Computed values

Within DFT-r2SCAN, Hf$_{2}$Sc$_{3}$B$_{4}$N$_{3}$ (P6$_{3}$mc) is found to have a bulk modulus B$_{0}$ of 230 GPa.